First-principles data

## AlRh [Pm-3m], Ti dissolved, chemical-potential range limited by precipitation of the pure elements or by vacancies forming spontaneously, without other compounds as competing phases
PBEsol on r²SCAN geometries results
remark: the same calculation in r2SCAN missed its lab check; this route is in doubt
equilibrium Ea for Rh-vacancy-assisted diffusion from the ground-state site, Rh-rich: 9.42 eV
Al-rich equilibrium activation enthalpy of diffusion via V_Rh, with its most stable site as the zero of energy: 3.61 eV

## RhSi [Pnma], Pt dissolved, chemical-potential range limited by precipitation of the pure elements or by vacancies forming spontaneously, without other compounds as competing phases
r²SCAN results
remark: this method missed its lab check
equilibrium Ea for Rh-vacancy-assisted diffusion from the ground-state site, Rh-rich: 5.85 eV
Si-rich equilibrium activation enthalpy of diffusion via V_Rh, with its most stable site as the zero of energy: 4.16 eV